DFT results

| crystal | system | functional | remark | result |
|---|---|---|---|---|
| amorphous Si3N4 with 4.3 NH2 and 4.3 NH per nm² | tetrakis(ethylmethylamido)hafnium adsorbed on a full inhibitor layer of acetylacetone (enol) (bound by Hacac + NH2* → C5H7O2* + NH3; 3.4 per nm²), less one molecule per cell,, 1.16 nm² cell | HSE06-D3(BJ)//r2SCAN+rVV10 | not checked against measurements; crowded by its periodic images; one patch of a glass that a learned potential made; the slab has a lower form | molecular adsorption energy (negative if bound) -1.04 eV |
| dissociation of adsorbed CHNH₂ into adsorbed CHNH and H on Cu(111) | - | rev-vdW-DF2 | not checked against measurements | reaction energy (each species adsorbed separately) 0.10 eV |
| two-atom system of uncharged F and Si in free space | lowest electronic state found, relative to the separate atoms | scalar-relativistic r2SCAN | not checked against measurements | interaction energy (0.8 Å apart) 73.64 eV; interaction energy (0.9 Å apart) 38.36 eV; interaction energy (1 Å apart) 18.04 eV; interaction energy (1.1 Å apart) 6.525 eV; interaction energy (1.2 Å apart) 0.109 eV; interaction energy (1.3 Å apart) -3.359 eV |
| amorphous In-Ga-Zn-O (In:Ga:Zn = 1:1:2) | O atom (bonded to 1 In, 1 Ga and 1 Zn; 3.25 Å from the defect) at an O vacancy (charge 0; the missing O was bonded to 1 In and 2 Ga; nearest metals Ga at 1.5 Å, Ga at 1.6 Å, In at 2.3 Å, Zn at 3.1 Å and Ga at 3.4 Å) | HSE06 on r2SCAN geometries | such values missed their lab check; a learned potential made the glass | quadrupole coupling C_Q of ¹⁷O 5.77 MHz |
| amorphous In-Ga-Zn-O (In:Ga:Zn = 2:2:1) | Ga atom (bonded to 5 O at 1.88 to 2.08 Å), defect-free, quenched sample 6 | r2SCAN with semicore states | such values missed their lab check; a learned potential made the glass | quadrupole coupling C_Q of ⁷¹Ga 14.9 MHz |
| orthorhombic antipolar HfO₂ (space group No. 61, Pbca) containing boron on 12.5% of its cation sites and charge-balancing oxygen vacancies on 3.12% of its O sites | stress-free, one quasi-random Hf28B4O62 cell | HSE06 on r2SCAN+rVV10 geometries | not checked against measurements | highest filled level relative to the polar Pca21 phase's (aligned at the anions) -0.09 eV; lowest empty level relative to the polar Pca21 phase's (aligned at the anions) 0.01 eV |
| cation-anion co-doped m-ZrO₂ (P21/c), Ga on 6.25% of cation sites, F on 3.12% of anion sites | stress-free, one quasi-random Zr30Ga2O62F2 cell | r2SCAN+rVV10 | - | mean Born effective charge of Ga 3.57 e; mean Born effective charge of Zr 5.26 e; mean Born effective charge of O -2.61 e; mean Born effective charge of F -1.53 e |
| ML AlS (GaSe prototype) atop polar ML α-In₂Se₃ | 2×2 on √3×√3 cells, rotated by 30°, the polar layer strained to fit, the polar layer's dipole away from GaSe-type AlS, which lies on its sixfold side | rev-vdW-DF2 | not checked against measurements | valence band maximum relative to the vacuum above -6.251 eV; conduction band minimum relative to the vacuum above -5.665 eV |
| diamond cubic Si | substitutional B impurity paired with interstitial Li, charge 0, atom: Si with 1 B at 2.13 Å, 3 Si at 2.37 to 2.44 Å and 1 Li at 2.55 Å, 2.1 Å from the defect | HSE06 ΔSCF on r2SCAN geometries | such values missed their lab check; one k-point can split like atoms by about 0.3 eV; the frozen core may make Si's shifts 10 to 20% too large | core-level Si 2p binding-energy shift (relative to the perfect crystal) 0.12 eV |
| MoO2Cl2 adsorbed on Si0.5Ge0.5(100)-(2×1), with one H on each dimer atom | coverage 0.82 per nm², reacted: split into MoOHCl2 (with H from the surface, on Ge) and O (on Si), 1 Mo-O bond opened | rev-vdW-DF2//r2SCAN+rVV10 | not checked against measurements; one random arrangement of the alloy; other products may be lower | reactive adsorption energy from the gas (negative if exothermic) -0.93 eV |
| two-atom system of uncharged O and K in free space | lowest electronic state found, relative to the separate atoms | scalar-relativistic LDA | not checked against measurements | interaction energy (0.1 Å apart) 11192.6 eV; interaction energy (0.125 Å apart) 7855.5 eV; interaction energy (0.15 Å apart) 5793.6 eV; interaction energy (0.2 Å apart) 3419.4 eV; interaction energy (0.25 Å apart) 2150.3 eV; interaction energy (0.3 Å apart) 1424.2 eV |
| reaction 5/2 [Al(N(CH3)2)3]2(g) + [NiCl2]2(g) → Ni2Al3(s) + 2 Al(N(CH3)2)Cl2(g) + 13/2 HN(CH3)2(g) + 13/2 CH3NCH2(g) | - | RPBE//rev-vdW-DF2 | this method missed its lab check, putting depositions too far uphill | electronic reaction energy 1.47 eV; reaction free energy with each gas at 1 bar (200 °C) -8.43 eV; reaction free energy with each gas at 1 bar (300 °C) -10.33 eV; reaction free energy with each gas at 1 bar (400 °C) -12.21 eV |
| gas-phase reaction SiMe3(OEt) → SiMe2(OEt) + Me | - | CCSD(T)//PBE0-D3(BJ) | - | bond dissociation enthalpy at 298 K 388.5 kJ/mol |
| low-cristobalite SiO₂ (101) facet terminated by single silanols at 4.9/nm² | C atom (bonded to 3 H and C; one of 6 alike) of intact adsorbed Al(OiPr)3, coverage 0.61 per nm² | r2SCAN ΔSCF on r2SCAN+rVV10 geometries | its lab check passed, but had no case like this | core-level C 1s binding energy (from the vacuum level of the adsorbate-free surface, calibrated to one measured line) 289.78 eV |
| gaseous GeI4 | from the crystal with space group Pa-3, 8 formula units per primitive cell, hypothetical packing copied from the Si analogue | rev-vdW-DF2 | - | dipole moment 0.00 D; lowest harmonic wavenumber 49 cm-1; mean Ge-I bond length 2.534 Å |
| first intermediate of the wet-etch step in which aqueous HF breaks the Si-N bond of the silicon nitride cluster Si(NH₂)₃-NHSi(OH)₃ | 3 further explicit waters, etchant at 1 mol/L, associative path; at this point: adduct | B3LYP-D4/C-PCM | - | Si-N distance (bond to the leaving group) 1.748 Å; Si-F distance (new bond) 1.720 Å; angle between the new bond and the bond to the leaving group 92 degrees |